[DD-r2SCAN] monoclinic Ga₂O₃, antimony on the gallium site, on the Ga site with 6 O neighbours at a mean 2.00 Å, net spin 0 μB at charge +2 and 1 μB at charge +1 (remark: one charge is never the lowest (negative U); such values missed their lab check): Franck–Condon relaxation energy in charge state +2 after a vertical transition from charge state +1 = 1.62 eV, Huang–Rhys factor S for relaxation in charge state +2 from the geometry of charge state +1 = 28, effective phonon frequency ħΩ for charge state +2 in the +2/+1 configuration coordinate diagram = 55 meV, effective phonon frequency ħΩ for charge state +1 in the +2/+1 configuration coordinate diagram = 43 meV
[HISS] α-quartz O₂Si, carbon on the oxygen site next to arsenic on the silicon site, net spin 2 μB at charge +3 and 1 μB at charge +2, in a metastable form at charge +2 (remark: it has rearranged away from the named sites; one charge is never the lowest (negative U); the same atoms are lower as another defect; the spin is unsure; the pair isn't bound at some charges; an unsure charge correction; such values missed their lab check): Franck–Condon relaxation energy in charge state +3 after a vertical transition from charge state +2 = 1.45 eV, Huang–Rhys factor S for relaxation in charge state +3 from the geometry of charge state +2 = 56, effective phonon frequency ħΩ for charge state +3 in the +3/+2 configuration coordinate diagram = 21 meV, Franck–Condon relaxation energy in charge state +2 after a vertical transition from charge state +3 = 1.81 eV, Huang–Rhys factor S for relaxation in charge state +2 from the geometry of charge state +3 = 52, effective phonon frequency ħΩ for charge state +2 in the +3/+2 configuration coordinate diagram = 30 meV
[HSE] monoclinic ZrO2 (P21/c), Mg on Zr's site, net spin 1 μB at charge -1 and 0 μB at charge -2 (remark: one charge is never the lowest (negative U); from an extrapolated curve; such values missed their lab check): Franck–Condon relaxation energy in charge state -1 after a vertical transition from charge state -2 = 1.13 eV, Huang–Rhys factor S for relaxation in charge state -1 from the geometry of charge state -2 = 27
[r²SCAN] w-AlN, vacancy on the aluminum sublattice next to calcium on the aluminum site, net spin 0 μB at charge 0 and 1 μB at charge -1 (remark: a lower electronic state was found; the spin is unsure; such values missed their lab check): Franck–Condon relaxation energy in charge state 0 after a vertical transition from charge state -1 = 0.81 eV, Huang–Rhys factor S for relaxation in charge state 0 from the geometry of charge state -1 = 13, effective phonon frequency ħΩ for charge state 0 in the 0/-1 configuration coordinate diagram = 56 meV, Franck–Condon relaxation energy in charge state -1 after a vertical transition from charge state 0 = 1.05 eV, Huang–Rhys factor S for relaxation in charge state -1 from the geometry of charge state 0 = 18, effective phonon frequency ħΩ for charge state -1 in the 0/-1 configuration coordinate diagram = 52 meV
[DD-r2SCAN] HfO2 (Pca21), interstitial O, net spin 1 μB at charge +1 and 0 μB at charge 0 (remark: one charge is never the lowest (negative U); such values missed their lab check): Franck–Condon relaxation energy in charge state +1 after a vertical transition from charge state 0 = 1.14 eV, Huang–Rhys factor S for relaxation in charge state +1 from the geometry of charge state 0 = 33, effective phonon frequency ħΩ for charge state +1 in the +1/0 configuration coordinate diagram = 29 meV, Franck–Condon relaxation energy in charge state 0 after a vertical transition from charge state +1 = 1.41 eV, Huang–Rhys factor S for relaxation in charge state 0 from the geometry of charge state +1 = 40, effective phonon frequency ħΩ for charge state 0 in the +1/0 configuration coordinate diagram = 31 meV
[HSE] 4H-CSi, vacancy on the carbon sublattice next to germanium on the silicon site, on the hexagonal site of Si and the quasi-cubic site of C, net spin 0 μB at charge +2 and 1 μB at charge +1 (remark: such values missed their lab check): Franck–Condon relaxation energy in charge state +2 after a vertical transition from charge state +1 = 0.61 eV, Huang–Rhys factor S for relaxation in charge state +2 from the geometry of charge state +1 = 15, effective phonon frequency ħΩ for charge state +2 in the +2/+1 configuration coordinate diagram = 36 meV, Franck–Condon relaxation energy in charge state +1 after a vertical transition from charge state +2 = 0.51 eV, Huang–Rhys factor S for relaxation in charge state +1 from the geometry of charge state +2 = 13, effective phonon frequency ħΩ for charge state +1 in the +2/+1 configuration coordinate diagram = 35 meV
[r²SCAN] wurtzite GaN (P63mc), P on N's site next to a vacancy of Ga, net spin 1 μB at charge -2 and 0 μB at charge -3 (remark: the same atoms are lower as another defect; one charge would lose its carrier to a band; such values missed their lab check): Franck–Condon relaxation energy in charge state -2 after a vertical transition from charge state -3 = 0.41 eV, Huang–Rhys factor S for relaxation in charge state -2 from the geometry of charge state -3 = 10, effective phonon frequency ħΩ for charge state -2 in the -2/-3 configuration coordinate diagram = 30 meV, Franck–Condon relaxation energy in charge state -3 after a vertical transition from charge state -2 = 0.42 eV, Huang–Rhys factor S for relaxation in charge state -3 from the geometry of charge state -2 = 11, effective phonon frequency ħΩ for charge state -3 in the -2/-3 configuration coordinate diagram = 31 meV
[HISS] diamond cubic Si, interstitial manganese atom next to a substitutional gallium atom, net spin 5 μB at charge +1 and 4 μB at charge 0 (remark: such values missed their lab check): Franck–Condon relaxation energy in charge state +1 after a vertical transition from charge state 0 = 0.10 eV, Huang–Rhys factor S for relaxation in charge state +1 from the geometry of charge state 0 = 3.9, effective phonon frequency ħΩ for charge state +1 in the +1/0 configuration coordinate diagram = 26 meV, Franck–Condon relaxation energy in charge state 0 after a vertical transition from charge state +1 = 0.09 eV, Huang–Rhys factor S for relaxation in charge state 0 from the geometry of charge state +1 = 3.5, effective phonon frequency ħΩ for charge state 0 in the +1/0 configuration coordinate diagram = 25 meV
[HISS] alpha-Al₂O₃, germanium on the aluminum site, net spin 1 μB at charge 0 and 0 μB at charge -1 (remark: one charge is never the lowest (negative U); such values missed their lab check): Franck–Condon relaxation energy in charge state 0 after a vertical transition from charge state -1 = 1.80 eV, Huang–Rhys factor S for relaxation in charge state 0 from the geometry of charge state -1 = 30, effective phonon frequency ħΩ for charge state 0 in the 0/-1 configuration coordinate diagram = 53 meV, Franck–Condon relaxation energy in charge state -1 after a vertical transition from charge state 0 = 1.96 eV, Huang–Rhys factor S for relaxation in charge state -1 from the geometry of charge state 0 = 34, effective phonon frequency ħΩ for charge state -1 in the 0/-1 configuration coordinate diagram = 52 meV